Computed values

We ran r²SCAN on GdRhIn<sub>5</sub> (P4/mmm, #123) and found that its net magnetization is 0.00 μB/atom.
We ran HSE on Lu<sub>2</sub>Cu<sub>2</sub>O<sub>5</sub> (Pna2<sub>1</sub>, #33) (remark: the magnetic order is undecided) and found that its net magnetization is 0.00 μB/atom.
When Y<sub>3</sub>AsTe<sub>2</sub> (I4/mmm, #139) is calculated with r²SCAN, the net magnetization is 0.00 μB/atom.
When NbCuSi (P4/nmm, #129) is calculated with r²SCAN, the net magnetization is 0.00 μB/atom.